{"compound": "solid Fe(C16H23Si)2 (C16H23Si has SMILES CC(C)(C)c1c[c-]([Si](C)(C)C)c2ccccc12)", "system": "molecular crystal, space group P21/c, 4 formula units per primitive cell, an ordered model of a disordered crystal", "method": "r2SCAN+rVV10//rev-vdW-DF2", "remark": "the same calculation in rev-vdW-DF2 missed its lab check on differences between like compounds", "static sublimation energy (no vibrations) [kJ/mol]": 160.6, "sublimation enthalpy at 298 K (estimated as the static energy minus 2RT) [kJ/mol]": 155.6}